tetragonal KCd2GaO4 [I-42m]
functional: r²SCAN+SOC
VB spin splitting: 0.00 meV
spin splitting of the conduction band: 0.00 meV

orthorhombic germanium monosulfide (GeS) [P212121]
functional: r²SCAN+SOC
VB spin splitting: 2 meV
spin splitting of the conduction band: 5 meV

monoclinic C16H12O3 [P21]
functional: r²SCAN+SOC
VB spin splitting: 0.00 meV
spin splitting of the conduction band: 0.00 meV

orthorhombic NaTh2P3 [Immm]
functional: r²SCAN+SOC
VB spin splitting: 0.00 meV
spin-splitting coefficient αVB: 0.00 eV Å
spin splitting of the conduction band: 0.00 meV
k-linear conduction-band spin-splitting coefficient: 0.00 eV Å